{"formula": "CaMnTe2", "sg": "P-3m1, No. 164", "xc": "r²SCAN+rVV10", "electron density of states mass [m_e]": 0.84, "effective density of conduction states at 300 K [per cm³]": 1.9e+19, "distance to the next conduction band of its spin [eV]": 0.00, "hole mass [m_e]": 0.64, "hole density of states mass [m_e]": 1.3, "effective density of valence states at 300 K [per cm³]": 3.5e+19}
{"formula": "YScRhZn", "sg": "F-43m, No. 216", "xc": "DFT-r2SCAN", "interband ε2 (0.5 eV)": 68, "interband ε2 (0.75 eV)": 50, "interband ε2 (1 eV)": 19, "interband ε2 (1.25 eV)": 8.6, "interband ε2 (1.5 eV)": 5.3, "interband ε2 (2 eV)": 8.1}
{"formula": "Mg2RhB6", "sg": "Pbam, No. 55", "xc": "DFT-r2SCAN", "field gradient Vzz (Rh) [×10²¹ V/m²]": 3.54, "field gradient's asymmetry (Rh)": 0.63}
{"formula": "C18H20CuN6O8", "sg": "P-1, No. 2", "xc": "r²SCAN+rVV10", "mean spins with what they induce (Cu) [μB]": 1}
{"formula": "PdPt7Ge2Bi2", "sg": "I4/mmm, No. 139", "xc": "DFT-r2SCAN", "formation energy [eV/atom]": -0.25}
{"formula": "Ag2CrF5", "sg": "Immm", "xc": "r²SCAN+U", "hole mass (along a) [m_e]": 1.9, "hole mass (along b) [m_e]": 5.4, "hole mass (along c) [m_e]": 20}
{"formula": "ordered Y2Te2.5Se0.5", "sg": "C2/m, No. 12", "xc": "r²SCAN+rVV10", "volume [Å³/atom]": 33.3}
{"formula": "BaPt2Ga2", "sg": "P21/c, No. 14", "xc": "DFT-r2SCAN", "states at the Fermi level per eV per atom of its element (Ba 5d)": 0.41, "states at the Fermi level per eV per atom of its element (Pt 5d)": 0.19, "states at the Fermi level per eV per atom of its element (Ga 4s)": 0.053, "states at the Fermi level per eV per atom of its element (Ga 4p)": 0.40}
{"formula": "LaCeN2", "sg": "R-3m", "xc": "DFT-r2SCAN", "volume [Å³/atom]": 17.3}
{"formula": "FeCrIrO6", "sg": "P-31c, No. 163", "xc": "r²SCAN+U", "sizes of spin moments (with spin-orbit coupling, Fe) [μB]": 3.98, "sizes of spin moments (with spin-orbit coupling, Cr) [μB]": 2.20, "sizes of spin moments (with spin-orbit coupling, Ir) [μB]": 0.82, "net spin moment (with spin-orbit coupling) [μB per formula unit]": 5.14}
{"formula": "RbLiMnBr4", "sg": "P21/m, No. 11", "xc": "r²SCAN+U+rVV10", "volume [Å³/atom]": 30.4}
{"formula": "La3Mg2Pd3In", "sg": "Amm2", "xc": "DFT-r2SCAN", "formation energy [eV/atom]": -0.74}
{"formula": "Sr2ZrPd3Sb4", "sg": "P-4m2, No. 115", "xc": "DFT-r2SCAN", "states at the Fermi level per eV per atom of its element (Sr 4d)": 0.24, "states at the Fermi level per eV per atom of its element (Zr 4d)": 2.12, "states at the Fermi level per eV per atom of its element (Pd 4d)": 0.15, "states at the Fermi level per eV per atom of its element (Sb 5s)": 0.018, "states at the Fermi level per eV per atom of its element (Sb 5p)": 0.13}
{"formula": "Nd7NiBr12", "sg": "R-3, No. 148", "xc": "r²SCAN+rVV10", "volume [Å³/atom]": 32.7}
{"formula": "Ni6ZnAl3", "sg": "P21/m", "xc": "DFT-r2SCAN", "plasma frequency [eV]": 4.18, "rms Fermi velocity [×10⁵ m/s]": 4.12, "resistivity times mean free path [×10⁻¹⁶ Ω m²]": 12.2, "lowest plasma frequency [eV]": 2.96, "highest plasma frequency [eV]": 5.21, "resistivity times mean free path along best axis [×10⁻¹⁶ Ω m²]": 7.86}
{"formula": "Fe2Pd2Pt5", "sg": "C2/m, No. 12", "xc": "DFT-r2SCAN", "nearest neighbours (Fe–Pt) [Å]": 2.67, "nearest neighbours (Pd–Pd) [Å]": 2.72, "nearest neighbours (Pd–Pt) [Å]": 2.73}